Simulation summary

| compound | system | method | average DOS within approximately ±0.4 eV of the Fermi level [states/eV per atom] | spin polarization near the Fermi level [%] | net spin magnetisation per cell [Bohr magnetons] | maximum local spin moment [Bohr magnetons] |
|---|---|---|---|---|---|---|
| full-Heusler GaCo2Fe | Zr_Ga, 1 in every 8 substituted | PBEsol | 0.566 | -22.21 | 40.42 | 2.827 |